First-principles data

ScInO3 (space group R-3), (0001) surface, 19.1 Å film by DFT-PBEsol → ionization energy 6.32 eV
NbC, (110)-oriented film, approx. thickness 13 Å, W instead of the outermost Nb by DFT-PBEsol → density of states within about 0.2 eV of the Fermi level 0.385 states/eV per atom
BaCu$_{2}$PAs (100) surface (space group No. 107), 4.1 Å thick film by WC → work function 4.48 eV
MoSeTe, atomically thin sheet by rSCAN → computed band gap 1.47 eV
Ga$_{2}$Al$_{2}$SiO$_{8}$ (001) surface (space group No. 12), 14.9 Å thick film by DFT-PBEsol → mean distance to the nearest neighbour 1.783 Å, distance between the film's outermost nuclei 14.23 Å, shortest distance between two atoms 1.740 Å
K3P (space group P63/mmc), (0001) surface, 10.1 Å film by DFT-PBE → surface energy 0.21 J/m2
SnGe2SiO8 (space group P2), neutral Si-on-Ge antisite (site 1 of 2), 24-atom cell, from the pure elements by revTPSS (remark: doubtful: it includes the strain energy of another functional's geometry) → defect formation energy -2.82 eV
zincblende InN by DFT-r2SCAN → computed band gap 0.00 eV; vs experimental value: band gap = 0.61 eV (zincblende, direct)
InGaAlN$_{3}$ (11$\bar{2}$0) surface (space group No. 156), 8.2 Å thick film by HSE06@PBE → ionization energy 6.09 eV
alpha-NaAlO$_{2}$ (11$\bar{2}$0) surface (space group No. 166), 8.6 Å thick film by PBEsol+D3(BJ) (remark: doubtful: it includes the strain energy of another functional's geometry) → surface energy 2.23 J/m2
V$_{2}$TaNbS$_{8}$ (space group No. 71) by DFT-PBEsol → volume 18.3 Å³/atom
Sn2Ge3Si3 (space group Cm) by revPBE (remark: doubtful: it includes the strain energy of another functional's geometry) → energy of formation 0.13 eV/atom